Calculated properties

formula; space group; system; theory; remark; result
InN; No. 186; IDB* configuration of the (10-10) inversion domain boundary, under 2% tensile biaxial strain in the plane, repeated every 30 Å; r2SCAN meta-GGA; not checked against measurements; computed reference band gap, defect-free bulk 0.101 eV
M-phase (P21/c) ZrO2 (111) film with 5 layers of metal ions and vacuum on both sides; -; with 1 H2O taken up on each face per 49 Å² cell; r2SCAN on r2SCAN+rVV10 geometries; the same calculation in r2SCAN+rVV10 missed its lab check; "γ_surf (mean of both faces, relative to the crystal and free H2O at 0 K) 0.8 J m⁻²; total-energy change on adsorption per H2O added to the pristine slab (negative if stabilizing) -1.591 eV"
β-Si3N4; No. 176; O_i defect, net spin 1 μB at charge -1 and 0 μB at charge -2; HISS; "one charge is never the lowest (negative U); the carrier changes its orbital on the way; one vibration describes it poorly; such barriers missed their lab check, and real ones can be far lower"; "electron capture barrier Eb (classical, CCD, initial charge state q = -1) 1.12 eV; ΔEb for e⁻ capture (Marcus), initial charge state -1 0.53 eV; Marcus-theory energy barrier to hole capture, initial charge -2 0.15 eV"
bare C54 TiSi2(001) surface; -; "tricarbonyl(trimethylenemethane)ruthenium adsorbed on a full inhibitor layer of (dimethylamino)trimethylsilane (bound by SiMe3(NMe2) → SiC3H9* + C2H6N*; 1.3 per nm²), 1.57 nm² cell"; transition-state theory on r2SCAN+rVV10; "not checked against measurements; the slab has a lower form; with estimated vibrations"; log10 of the molecular desorption rate constant in s⁻¹ at 150 °C 11.8
non-crystalline In–Ga–Zn oxide with [In]:[Ga]:[Zn] = 2:1:1; -; "In atom (bonded to 5 O; 3.72 Å from the defect) at an O vacancy holding one H (charge +1; as H on metal; the missing O was bonded to 2 Ga and 1 Zn; nearest metals Ga at 1.8 Å, Zn at 1.9 Å, Ga at 2.6 Å, Ga at 2.7 Å and Ga at 3.7 Å)"; r2SCAN meta-GGA; "not checked against measurements; a learned potential made the glass; without the cell's charged background, about 0.2 eV higher per unit of positive charge; with the core hole its sign may differ"; "initial-state contribution to the In 1s binding energy shift from the average over In atoms in the defect-free film -0.28 eV; ΔEB(In 1s, initial state) with respect to the same site in the defect-free cell 0.01 eV"
a-InGaO (In:Ga = 3:1); -; "H atom (of a hydroxyl; nearest O at 0.973 and 2.29 Å; its O has In at 2.21 Å (which has 6 O), In at 2.25 Å (6 O), In at 2.41 Å (7 O)) at interstitial H (charge +1; as a hydroxyl; nearest metals In at 2.7 Å, In at 2.8 Å, In at 2.8 Å, Ga at 3.0 Å and In at 3.2 Å)"; HSE06 on r2SCAN geometries; "such values missed their lab check, which had only other elements; a learned potential made the glass; includes a lasting rearrangement of the glass"; "²H quadrupole coupling C_Q (eQV_zz/h) 0.279 MHz; quadrupolar asymmetry parameter ηQ 0.02"
c-Si; -; Ru_i defect, charge -1, spin 1/2, about D2d symmetry, nucleus: Si with 4 Si at 2.35 to 2.36 Å, 4.48 Å from the atom with the most spin, mean of 4 alike; PBEsol on HSE06 geometries; -; integrated spin magnetization in the atom's Voronoi volume 0.003 electrons
H2SO4-mediated Si–O bond scission in the SiO2 model cluster Si(OH)2F-OSiH3 in water; -; 3 further explicit waters, etchant at 1 mol/L, its parts already together, associative path; PBE0-D3(BJ)/SMD//B3LYP-D4; "this method missed its lab check; the change with temperature is unreliable"; "log₁₀(k_TST/s⁻¹) per bond (80 °C, [preassociated etchant] = 1 M) 0.7; log₁₀(k_TST/s⁻¹) per bond (160 °C, [preassociated etchant] = 1 M) 1.0"